{"formula": "Al2MgTe2Se2", "sg": "P1, #1", "xc": "r²SCAN+rVV10", "band centre from the valence band top (filled shells, Se 4p) [eV]": -2.45}
{"formula": "barium cerium fluoride (Ba2CeF8)", "sg": "C2/m, #12", "xc": "r2SCAN", "distance to the next valence band [eV]": 0.00}